Within r²SCAN, tetragonal Zn₂Rh₄VHf (space group P4/mmm) is found to have a product of resistivity and electron mean free path along the least favourable axis of 28.1 ×10⁻¹⁶ Ω m² and a transport spin polarization of 14 %.
Within r²SCAN, monoclinic Sn₅La₄Si₂ (space group P2/m) is found to have a product of resistivity and electron mean free path along the least favourable axis of 48.0 ×10⁻¹⁶ Ω m².
SrPt2ZnSi2 (space group P-3m1) was studied in r²SCAN, where its product of resistivity and electron mean free path along the least favourable axis equals 184 ×10⁻¹⁶ Ω m².
Pd2AlSn (space group P4/mmm) was studied in r²SCAN, where its product of resistivity and electron mean free path along the least favourable axis equals 20.4 ×10⁻¹⁶ Ω m².
Within r²SCAN, orthorhombic GaCu₅Zr₆ (space group Immm) is found to have a product of resistivity and electron mean free path along the least favourable axis of 22.2 ×10⁻¹⁶ Ω m² and a transport spin polarization of -32 %.
Within r²SCAN, monoclinic Al₅Zn₂Sc₄ (space group P2/m) is found to have a product of resistivity and electron mean free path along the least favourable axis of 18.0 ×10⁻¹⁶ Ω m².
Y3Rh9Sn3As2 (space group P-62m) was studied in r²SCAN, where its product of resistivity and electron mean free path along the least favourable axis equals 52.8 ×10⁻¹⁶ Ω m².
orthorhombic Al₂PtHf (space group Cmcm) was studied in r²SCAN, where its product of resistivity and electron mean free path along the least favourable axis equals 19.8 ×10⁻¹⁶ Ω m².
Within r²SCAN, tetragonal ZnRuNiNb (space group I-4m2) is found to have a product of resistivity and electron mean free path along the least favourable axis of 52.1 ×10⁻¹⁶ Ω m².
tetragonal AlMnAg₂Se₄ (space group I-4) was studied in r2SCAN+rVV10, where its product of resistivity and electron mean free path along the least favourable axis equals 51.5 ×10⁻¹⁶ Ω m² and its transport spin polarization equals 100 %.
Within r²SCAN, Mg5TiPt6 (space group Immm) is found to have a product of resistivity and electron mean free path along the least favourable axis of 43.5 ×10⁻¹⁶ Ω m².
Zr2Rh3Al9 (space group C2/c) was studied in r²SCAN, where its product of resistivity and electron mean free path along the least favourable axis equals 137 ×10⁻¹⁶ Ω m².